Simulation summary

uncovered (100) face of copper, surface Cu atom (bonded to 8 Cu, and to 2 C of the adsorbate; 0.2 Å above the adsorbate-free surface's top heavy atom) beside intact adsorbed C2H4, coverage = 0.99/nm2
functional: PBEsol ΔSCF on r²SCAN+rVV10 geometries
core-level Cu 2p3/2 binding energy (from the Fermi level, calibrated to one measured line): 932.88 eV
core-level Cu 2p3/2 binding-energy shift (relative to the substrate's own line): 0.07 eV